Q: What does r2SCAN+rVV10 give for RuIrTaSe6 (space group P-31c, No. 163)?
A: The D_calc is 8.82 g cm⁻³, the energy relative to competing phases is 232 meV per atom, the cohesive energy per atom is 4.77 eV/atom and the electronic density of states at the Fermi level N(E_F) is 0.42 per eV per atom.

Q: What does r2SCAN+U give for SrMnSiO5 (space group P6_3/mmc, No. 194)?
A: The D_calc is 4.59 g cm⁻³.